* baddeleyite-type HfO2, W-Ca pair (W_{Hf}–Ca_{Hf}), charge +1, spin 1/2, about C1 symmetry, nucleus: Hf with 7 O at 2.04 to 2.20 Å, 2.09 Å from the atom with the most spin: HSE (remark: this charge is never the stable one; the isotropic part lacks core polarization) smallest-magnitude principal value of the ¹⁷⁷Hf hyperfine tensor -20.1 MHz, hafnium-177 hyperfine interaction tensor eigenvalue with the middle absolute value -21.5 MHz, largest-magnitude principal value of the ¹⁷⁷Hf hyperfine tensor -23.2 MHz